DFT results

PBE+D3 gives CsK3Pb2O6 (Pm) (remark: doubtful: it includes the strain energy of another functional's geometry) a mixing energy relative to Cs2PbO3 and K2PbO3 in the Cmcm structure of -0.937 meV per atom.